Computed values

monoclinic Sr3Pd8Au intermetallic [C2/m, monoclinic], neutral strontium on the palladium site (Sr_Pd) (7-fold site), calculated in a cell of 36 atoms by HSE06 -> density of states within about 0.4 eV of the Fermi energy 0.261 states/eV per atom
La9Ru4In5 [I4/mmm], Zn substituting for In (8-fold site), 1 in 10 by r2SCAN -> density of states within about 0.4 eV of the Fermi energy 0.740 states/eV per atom
triclinic scandium sulfide (Sc3S4) [P-1, triclinic] by BEEF-vdW -> density of states within about 0.4 eV of the Fermi energy 0.332 states/eV per atom
orthorhombic BaAgZn2Pb intermetallic [Imm2, orthorhombic] by MS1 -> density of states within about 0.4 eV of the Fermi energy 0.463 states/eV per atom
rhombohedral Ta4Mo3 intermetallic [R3m, rhombohedral] by PBEsol -> density of states within about 0.4 eV of the Fermi energy 0.807 states/eV per atom
trigonal Ti3Ta2NbRu6 intermetallic [P-3m1, trigonal], neutral niobium on the ruthenium site (Nb_Ru) (next to 1 Nb, 3 Ta and 4 Ti), calculated in a cell of 36 atoms by PBEsol -> density of states within about 0.4 eV of the Fermi energy 0.830 states/eV per atom
hexagonal Ru3Ir intermetallic [P6_3/mmc, hexagonal] by LDA -> density of states within about 0.4 eV of the Fermi energy 0.843 states/eV per atom
tetragonal CuInSn2 intermetallic [P4/mmm, tetragonal], neutral copper monovacancy (V_Cu), calculated in a cell of 32 atoms by r2SCAN -> density of states within about 0.4 eV of the Fermi energy 0.390 states/eV per atom
hexagonal titanium tantalum aluminum carbide (TiTaAlC) [P-6m2, hexagonal], neutral tantalum on the aluminum site (Ta_Al) (next to 6 Al and 6 Ta), calculated in a cell of 32 atoms by SG4 -> density of states within about 0.4 eV of the Fermi energy 0.416 states/eV per atom
monoclinic Ta2W3Mo2 intermetallic [C2/m, monoclinic], neutral tantalum on the tungsten site (Ta_W) (14-fold site), calculated in a cell of 28 atoms by LDA -> density of states within about 0.4 eV of the Fermi energy 0.570 states/eV per atom
rhombohedral Sc2Co3Pt intermetallic [R-3m, rhombohedral], neutral interstitial oxygen (O_i), calculated in a cell of 24 atoms by r2SCAN -> density of states within about 0.4 eV of the Fermi energy 0.576 states/eV per atom, spin polarisation in the vicinity of the Fermi level -36.17 %, cell spin magnetic moment 13.86 μ_B, highest spin moment of any atom 1.681 μ_B
YZrZn2 [Fm-3m] by vdW-DF3-opt1 -> density of states within about 0.4 eV of the Fermi energy 0.925 states/eV per atom
monoclinic AlAsGa4Sb4 [Cm, monoclinic] by MS-PBEl -> density of states within about 0.4 eV of the Fermi energy 0.046 states/eV per atom
V5Se2S2 [C2/m], neutral V-on-Se antisite, 27-atom cell by HISS -> density of states within about 0.4 eV of the Fermi energy 0.396 states/eV per atom
rhombohedral Ta2V3Co intermetallic [R-3m, rhombohedral], neutral interstitial nitrogen (N_i), calculated in a cell of 24 atoms by rev-vdW-DF2 -> density of states within about 0.4 eV of the Fermi energy 1.061 states/eV per atom
orthorhombic barium aluminum germanide (Ba7Al4Ge9) [Fmm2, orthorhombic], neutral germanium monovacancy (V_Ge) (site 2 of 5), calculated in a cell of 40 atoms by HSE06 -> density of states within about 0.4 eV of the Fermi energy 0.303 states/eV per atom
1T-palladium disulfide [P-3m1, trigonal] by r2SCAN+D3(BJ) -> density of states within about 0.4 eV of the Fermi energy 0.289 states/eV per atom
FeSi-type AlPd, iron atom occupying an aluminum lattice site (Fe_Al), sublattice concentration 1/16 by r2SCAN -> density of states within about 0.4 eV of the Fermi energy 0.286 states/eV per atom, spin polarisation in the vicinity of the Fermi level 1.52 %, cell spin magnetic moment 3.932 μ_B, highest spin moment of any atom 3.491 μ_B
orthorhombic indium bismuth telluride (In5Bi2Te) [Fmm2, orthorhombic] by MS0 -> density of states within about 0.4 eV of the Fermi energy 0.434 states/eV per atom
rhombohedral As3La8Se5 [R-3m, rhombohedral], iodine atom occupying a selenium lattice site (I_Se) (site 1 of 3), sublattice concentration 1/10 by vdW-DF3-opt1 -> density of states within about 0.4 eV of the Fermi energy 0.492 states/eV per atom
cubic lanthanum gold antimonide (LaAu4Sb) [F-43m, cubic] by PBEsol (remark: doubtful) -> density of states within about 0.4 eV of the Fermi energy 0.343 states/eV per atom
tetragonal NiAgAl2 intermetallic [P4/mmm, tetragonal], iron atom occupying a nickel lattice site (Fe_Ni), sublattice concentration 1/8 by HSE06 -> density of states within about 0.4 eV of the Fermi energy 0.200 states/eV per atom, spin polarisation in the vicinity of the Fermi level -4.21 %, highest spin moment of any atom 2.092 μ_B
FePt4PdP [P4/mmm] by PBEsol (remark: not the ground state) -> density of states within about 0.4 eV of the Fermi energy 0.629 states/eV per atom, spin polarisation in the vicinity of the Fermi level -53.55 %, highest spin moment of any atom 3.380 μ_B
orthorhombic Ge2La5Sb [Fmmm, orthorhombic], lead atom occupying a germanium lattice site (Pb_Ge) (site 2 of 2), sublattice concentration 1/8 by LDA -> density of states within about 0.4 eV of the Fermi energy 1.133 states/eV per atom